Simulation summary

We ran r2SCAN on Bi4Si3O12 in I-43d and found that its formation enthalpy is -2.18 eV per atom.

When In2(CN2)3 in P321 is calculated with r2SCAN, the formation enthalpy is -0.01 eV per atom.

When Tl4Ta3WO12 in R-3m is calculated with r²SCAN+rVV10, the formation enthalpy is -2.38 eV per atom.

When TlYCdS3 in Cmcm is calculated with r2SCAN, the formation enthalpy is -1.33 eV per atom.

When NdIr2Si2 in P4/nmm is calculated with r2SCAN, the formation enthalpy is -1.12 eV per atom.

When strontium ferrate(VI) in I4_1/amd is calculated with HSE06, the formation enthalpy is -1.50 eV per atom.

When double perovskite Ba2ScTaO6 in Fm-3m is calculated with HSE06, the formation enthalpy is -3.32 eV per atom.

In the lab, CdGeAs2 (I-42d) shows a formation enthalpy of -64.8 kJ/mol. We ran r²SCAN+rVV10 on chalcopyrite cadmium germanium diarsenide and found that its formation enthalpy is -0.13 eV per atom.

When Co(SCN)2 (C2/m) is measured, the formation enthalpy is 24.2 kcal/mol, or 0.15 eV/atom (298 K, thiocyanate). When cobaltous thiocyanate in C2/m is calculated with r²SCAN+rVV10, the formation enthalpy is 0.13 eV per atom.

We ran r²SCAN+rVV10 on Ca2PbSnTe4 in P4/mmm and found that its formation enthalpy is -1.15 eV per atom.

We ran r²SCAN+U on MnVO4 in I4_1md and found that its formation enthalpy is -2.17 eV per atom.

When Au2InGe3As in Pmma is calculated with r2SCAN, the formation enthalpy is -0.04 eV per atom.

When KRh4Zn2As2 in P4/mmm is calculated with r2SCAN, the formation enthalpy is -0.52 eV per atom.

When K6SrSi4O12 in C2/m is calculated with r2SCAN, the formation enthalpy is -2.66 eV per atom.

We ran r2SCAN on Hf2ZrGeO8 in I-42m and found that its formation enthalpy is -3.29 eV per atom.

We ran r²SCAN+U+rVV10 on CuCr2O7 in C2/c and found that its formation enthalpy is -1.36 eV per atom.